At the r²SCAN+rVV10 level, SbTe3 (Cmcm) shows a density of states within about 0.2 eV of the Fermi level of 0.467 states/eV per atom. At the DFT-PBEsol level, cubic WNi7 (Fm-3m, cubic) (+2.4% strain applied along the [111] axis) shows a density of states within about 0.2 eV of the Fermi level of 1.142 states/eV per atom, a spin polarisation near the Fermi level of -14.89 %, an energy relative to the unstrained cell of 7.061 meV/atom and a uniaxial stress, positive in tension of 8.352 GPa. At the HISS level, NbV4Rh (F-43m) shows a density of states within about 0.2 eV of the Fermi level of 0.796 states/eV per atom. According to WC, monoclinic BaCaMn4As4 (Pm, monoclinic) (ε_biax = +2% in the (001) plane) has a density of states within about 0.2 eV of the Fermi level of 0.703 states/eV per atom, a spin polarisation near the Fermi level of 1.69 % and a largest spin moment on one atom of 3.196 μB. According to DFT (LDA), hexagonal PtNi7 (P-6m2, hexagonal) has a density of states within about 0.2 eV of the Fermi level of 1.928 states/eV per atom, a spin polarisation near the Fermi level of -79.27 % and a largest spin moment on one atom of 0.689 μB. At the AM05 level, orthorhombic Sr3Hg2Sn2 (Immm, orthorhombic) shows a density of states within about 0.2 eV of the Fermi level of 0.435 states/eV per atom. According to DFT (LDA), hexagonal BaCo2Si (P63/mmc, hexagonal) (ε_biax = -3.6% in the (0001) plane) has a density of states within about 0.2 eV of the Fermi level of 1.112 states/eV per atom and a largest spin moment on one atom of 0.000 μB. According to DFT (LDA), tetragonal PbGe3 (P-4m2, tetragonal) has a density of states within about 0.2 eV of the Fermi level of 0.106 states/eV per atom, a shear modulus (Hill average) of 28.97 GPa, a Young's modulus (Hill average) of 73.92 GPa, an elastic constant C11 of 96.96 GPa, an elastic constant C12 of 26.51 GPa and an elastic constant C13 of 41.11 GPa. At the DFT-r2SCAN level, tetragonal Ta5Mn4Co (P4/mmm, tetragonal) shows a density of states within about 0.2 eV of the Fermi level of 0.279 states/eV per atom, a spin polarisation near the Fermi level of 30.93 %, a shear modulus (Hill average) of 119.6 GPa, a Young's modulus (Hill average) of 308.8 GPa, an elastic constant C11 of 460.8 GPa and an elastic constant C12 of 135.8 GPa. According to BLYP, cubic TiNi2 (Fd-3m, cubic) has a density of states within about 0.2 eV of the Fermi level of 1.432 states/eV per atom. According to vdW-DF2, tetragonal Ti3Mo4 (I4/mmm, tetragonal) has a density of states within about 0.2 eV of the Fermi level of 1.188 states/eV per atom. According to DFT-HSE06, orthorhombic TiSi (titanium monosilicide) (Cmmm, orthorhombic) (+1.5% strain applied along the [001] axis) has a density of states within about 0.2 eV of the Fermi level of 0.384 states/eV per atom, a mean Fermi velocity of 5.519 10⁵ m/s, an energy relative to the unstrained cell of 1.148 meV/atom and a uniaxial stress, positive in tension of 2.296 GPa. According to DFT-r2SCAN, tetragonal PbCdTeSe (P4/mmm, tetragonal) has a density of states within about 0.2 eV of the Fermi level of 0.138 states/eV per atom. At the DFT-PBEsol level, HfS (P63/mmc) shows a density of states within about 0.2 eV of the Fermi level of 0.294 states/eV per atom, a mean Fermi velocity of 5.058 10⁵ m/s, a shear modulus (Hill average) of 103.6 GPa, a Young's modulus (Hill average) of 256.8 GPa, an elastic constant C11 of 247.5 GPa and an elastic constant C12 of 124.5 GPa. At the rev-vdW-DF2 level, Ge3S2Te4 (P3m1) shows a density of states within about 0.2 eV of the Fermi level of 0.723 states/eV per atom. At the DFT-r2SCAN level, monoclinic Ta2Nb2CN3 (Cm, monoclinic) (-3% strain applied along the [100] axis) shows a density of states within about 0.2 eV of the Fermi level of 0.307 states/eV per atom, an energy relative to the unstrained cell of 17.13 meV/atom and a uniaxial stress, positive in tension of -17.01 GPa. At the rev-vdW-DF2 level, trigonal VZrPtS6 (P3m1, trigonal) (in the HfZrPtS6 lattice) shows a density of states within about 0.2 eV of the Fermi level of 0.375 states/eV per atom, a spin polarisation near the Fermi level of 77.27 % and a largest spin moment on one atom of 1.247 μB. According to DFT-PBEsol, tetragonal NbAu2Co (P4/mmm, tetragonal) (in the NbIr2Co lattice) has a density of states within about 0.2 eV of the Fermi level of 1.591 states/eV per atom, a mean Fermi velocity of 2.043 10⁵ m/s and a largest spin moment on one atom of 0.000 μB. According to r²SCAN+rVV10, monoclinic NiGe (nickel germanide) (C2/m, monoclinic) has a density of states within about 0.2 eV of the Fermi level of 0.358 states/eV per atom. According to DFT-HSE06, monoclinic NiPd5In4 (C2/m, monoclinic) (in the NiAu5In4 lattice) (remark: doubtful) has a density of states within about 0.2 eV of the Fermi level of 0.334 states/eV per atom. According to TASK, trigonal MgZnMo2P4 (P-3m1, trigonal) has a density of states within about 0.2 eV of the Fermi level of 0.113 states/eV per atom. At the DFT-r2SCAN level, monoclinic AlCu5 (P2/m, monoclinic) shows a density of states within about 0.2 eV of the Fermi level of 0.264 states/eV per atom. At the BEEF-vdW level, hexagonal Zr6SiP2 (P-62m, hexagonal) shows a density of states within about 0.2 eV of the Fermi level of 0.339 states/eV per atom. At the r²SCAN-L level, rhombohedral Ta2W3 (R-3m, rhombohedral) shows a density of states within about 0.2 eV of the Fermi level of 0.569 states/eV per atom.